With DFT-PBEsol, we obtain for a (110)-oriented film of NiPd (around 9 Å thick, {100} surface in the parent cubic setting, substitutional Pt on the outermost Pd sites) a vacuum work function of 5.44 eV. Calculations on the (010) surface of Pd2Pt4Ge3 [Amm2] (17.4 Å film) with AM05 yield an electronic DOS in a window of about ±0.2 eV centered on the Fermi energy of 0.262 states/eV per atom. With PBE+D3(BJ), we obtain for a neutral W monovacancy in TiWS2Te2 [P-6m2, hexagonal] (24 atoms per supercell) an average outward relaxation of the first-neighbor shell around the defect of 0.035 angstrom and a largest host-atom relaxation distance of 0.092 angstrom. With PBE+D3(BJ), we obtain for a Sn atom occupying a Ga lattice site (next to 1 Ga and 3 Te) in ordered In0.25Ga0.75Te0.5Se0.5 [P3m1, trigonal] (substituted fraction x = 1/12) a computed E_LUMO − E_HOMO of 0.000 eV. With DFT-PBEsol, we obtain for a Hg atom occupying an Al lattice site in AlGaNAs [R3m, rhombohedral] (substituted fraction x = 1/7) an electronic DOS in a window of about ±0.4 eV centered on the Fermi energy of 0.142 states/eV per atom. Calculations on the (11-20) surface of geikielite (MgTiO3) [R-3] (7.6 Å film) with DFT-PBEsol yield a surface energy γ of 1.41 J m⁻². With DFT-r2SCAN, we obtain for a neutral Sb interstitial in In2PSb [R3m] (28-atom cell) a largest host-atom relaxation distance of 1.924 angstrom. Calculations on a (001)-oriented film of WSi2 (thickness of about 12 Å, with substitution of the outermost Si by Ge) with DFT-PBE yield an electronic DOS in a window of about ±0.2 eV centered on the Fermi energy of 0.607 states/eV per atom. Calculations on Ta substituting for Ti in TiMo7 [Cmmm] (1 in 4) with DFT-r2SCAN yield a lattice constant a of 6.313 angstrom, a lattice parameter b of 8.914 angstrom, a unit cell dimension c of 4.468 angstrom, an average distance from the impurity site to the 8 nearest atoms of 2.744 angstrom and a relative change in volume per atom of 0.463 %. Calculations on the (110) surface of Pb2Sn4Se3Te3 [P2/m] (7.6 Å film) with DFT-r2SCAN yield a computed band gap of 0.68 eV. With DFT-PBE, we obtain for the (001) surface of low-temperature covellite (CuS) (13.7 Å thin film) an avg. NN distance rNN of 2.215 angstrom, a slab thickness d between the centres of the outermost atoms of 10.88 angstrom and a min. internuclear distance of 2.184 angstrom. With CHGNet 0.3.0 (machine-learned potential), we obtain for the CuPt-type In0.5Ga0.5P(11-20) surface (8.0 Å thin film) a surface energy γ of 0.25 J m⁻². Calculations on the ordered Hf0.5Zr0.5O2(010) surface [P2_1/m, monoclinic] (5.4 Å thin film) with DFT-PBE yield an avg. NN distance rNN of 2.066 angstrom, a slab thickness d between the centres of the outermost atoms of 4.820 angstrom and a min. internuclear distance of 1.993 angstrom. Calculations on a neutral Mo vacancy in Mg2TaMoO6 [R3] (40-atom cell, from the pure elements) with DFT-PBEsol (remark: not the ground state) yield a formation energy E_f of 0.08 eV. With TPSS, we obtain for WCuSr2O6 [I4/m, tetragonal] (remark: doubtful: it includes the strain energy of another functional's geometry) a formation energy from the elements of -2.26 eV/atom. Calculations on ordered Cd0.2Zn0.8Se [I-4m2, tetragonal] with DFT-PBEsol (remark: doubtful: it includes the strain energy of another functional's geometry) yield a formation energy from the elements of -0.56 eV/atom. With SevenNet-l3i5+D3(BJ) (machine-learned potential), we obtain for MgZnF4 [Cmmm] a mean atomic volume of 11.5 Å3/atom. With PBE+D3(BJ), we obtain for the (0001) surface of alpha-quartz SiO2 [P3221] (9.1 Å film) (remark: doubtful: it includes the strain energy of another functional's geometry) a surface energy γ of 2.42 J m⁻². Experiment gives SiO2 (quartz, P3121) a mean surface energy of 0.78 J/m² (powder). With PBE0@PBE, we obtain for tetragonal ZrO2 a computed band gap of 6.81 eV. Measurements on ZrO2 (P42/nmc) find a band gap of 5.8 eV (tetragonal). With rSCAN, we obtain for Nb2TaSrC6 [Cm, monoclinic] an electronic DOS in a window of about ±0.4 eV centered on the Fermi energy of 0.346 states/eV per atom. Calculations on the Pd2CaGe2(100) surface [I4/mmm, tetragonal] (4.3 Å thin film) with DFT (LDA) yield a vacuum work function of 4.27 eV. With PET-OMat-S (machine-learned potential), we obtain for MgCaGe [F-43m, cubic] a frequency of the lowest Γ-point optical mode (negative values denote imaginary frequencies) of 193.8 cm-1. With PBEsol+D3(BJ), we obtain for the (11-20) surface of Cd2SSe [P3m1] (8.6 Å film) an IP of 6.00 eV. With DFT-PBEsol, we obtain for NbTaAlScO8 [Cm, monoclinic] an E_mix (ref. Al2TaNbO8 and Sc2TaNbO8, both Cm) of 30.56 meV atom⁻¹.